First-principles data

HSE run on HfTiCu (space group P4/nmm) (remark: doubtful: it includes the strain energy of another functional's geometry) finished: formation enthalpy = -0.1 eV per atom
DFT-LDA run on SSiY₂ (space group I4₁/amd, tetragonal) finished: formation enthalpy = -1.6 eV per atom
RPA@r2SCAN run on CaCdH₆Ru (space group Cm, monoclinic) finished: formation enthalpy = -0.3 eV per atom
GGA-PBEsol run on Y4AlGaN6 (space group C2/m) finished: formation enthalpy = -1.3 eV per atom
AM05 run on Hg₃S₂Se (space group Pmn2₁, orthorhombic) (remark: doubtful: it includes the strain energy of another functional's geometry) finished: formation enthalpy = -0.2 eV per atom
r²SCAN run on CaCo2SiPb (space group I4mm) finished: formation enthalpy = -0.2 eV per atom
DFT-LDA run on AgCl₆Na₂Tl (space group R3, rhombohedral) finished: formation enthalpy = -1.2 eV per atom
MS-B86bl run on GeSn₅V₆ (space group P3m1, trigonal) (remark: doubtful: it includes the strain energy of another functional's geometry) finished: formation enthalpy = 0.8 eV per atom
rVV10 run on Hf₃S₃SeTe₂ (space group P31m, trigonal) finished: formation enthalpy = -1.3 eV per atom
GGA-PBEsol run on AgBaS₂ScTe (space group Cmcm, orthorhombic) finished: formation enthalpy = -1.4 eV per atom
PET-OMat-S+D3(BJ) (machine-learned potential) run on Ga3AsSb2 (space group Pmm2) finished: formation enthalpy = -0.1 eV per atom
MACE-MPA-0 (machine-learned potential) run on BaCdO2 (space group Pnma) finished: formation enthalpy = -1.9 eV per atom
r²SCAN run on GeRhSi₂Sr (space group I4mm, tetragonal) finished: formation enthalpy = -0.6 eV per atom
PET-OMat-S (machine-learned potential) run on AlCSiY₂ (space group P4/mmm, tetragonal) finished: formation enthalpy = -0.4 eV per atom
SCAN+rVV10 run on AlMo₂ (space group Cmcm, orthorhombic) finished: formation enthalpy = -0.2 eV per atom
GGA-PBEsol run on C₆HfTi₅ (space group P3̄m1, trigonal) finished: formation enthalpy = -0.9 eV per atom
rMS-RPBEl run on BiInO₂Sc (space group I4mm, tetragonal) finished: formation enthalpy = -1.6 eV per atom
GGA-PBEsol run on AlLa₃Mg₃Zn₂ (space group P6̄2m, hexagonal) finished: formation enthalpy = -0.2 eV per atom
optPBE-vdW run on AgAuCa₂ (space group P4/mmm, tetragonal) finished: formation enthalpy = -0.6 eV per atom
AM05 run on CsKSe (space group R3̄m, rhombohedral) finished: formation enthalpy = -1.0 eV per atom
r²SCAN run on Bi₂LaPSbY₃ (space group Pm, monoclinic) finished: formation enthalpy = -1.4 eV per atom
DFT-LDA run on fcc H₂Y finished: formation enthalpy = -0.9 eV per atom [experimental value: formation enthalpy = -54 kcal/mol (298.15 K)]
GGA-PBEsol run on BiIn₂ (space group P6₃/mmc, hexagonal) finished: formation enthalpy = 0.0 eV per atom
DFT-LDA run on HfP₃Y₂ (space group I4/mmm, tetragonal) finished: formation enthalpy = -1.6 eV per atom